According to r²SCAN, tetragonal Ca$_2$MgIn$_9$ (P4/mmm) has a partial DOS of Ca 3d states at E$_F$ per eV and Ca atom of 0.39, a partial DOS of In 5s states at E$_F$ per eV and In atom of 0.11 and a partial DOS of In 5p states at E$_F$ per eV and In atom of 0.34. According to r²SCAN, monoclinic Ca$_2$SnMoO$_6$ (P2$_1$/c) has a μ_Mo of 1.07 Bohr magnetons. According to r2SCAN+rVV10, monoclinic CaSn$_2$GeTe$_4$ (P2/m) has a mean net atomic charge of Ca from Bader analysis of 1.43 e, a mean net atomic charge of Sn from Bader analysis of 0.74 e, a mean net atomic charge of Ge from Bader analysis of 0.48 e and a mean net atomic charge of Te from Bader analysis of -0.85 e. At the r²SCAN level, La2AgGa (P4/mmm) shows a main component V$_{zz}$ of the EFG tensor at La of -3.89 ×10²¹ V/m², an electric field gradient asymmetry η at the lanthanum nucleus of 0.00, a La quadrupolar coupling magnitude of 19.4 MHz, a highest-frequency La NQR line of 4.15 MHz, a main component V$_{zz}$ of the EFG tensor at Ag of 1.06 ×10²¹ V/m² and an electric field gradient asymmetry η at the silver nucleus of 0.00.